Simulation summary

At the PBEsol on HSE06 geometries level, a Sn substitutional on Hf next to a Sn substitutional on Hf in monoclinic HfO2 (charge +1, spin 1/2, about C1 symmetry, nucleus: Sn with 6 O at 2.03 to 2.20 Å, part of the defect, 3.88 Å from the atom with the most spin) shows an integrated spin magnetization in the atom's Voronoi volume of -0.001 electrons.
According to r2SCAN on HSE06 geometries, a Be substitutional on Si next to a B substitutional on Si in 4H-SiC (4H polytype, charge 0, spin 1/2, on the hexagonal site of Si and the hexagonal site of Si, about C1 symmetry, nucleus: C with 4 Si at 1.89 to 1.93 Å, 3.06 Å from the atom with the most spin) (remark: the cell is far too small for this state) has an integrated spin magnetization in the atom's Voronoi volume of 0.028 electrons.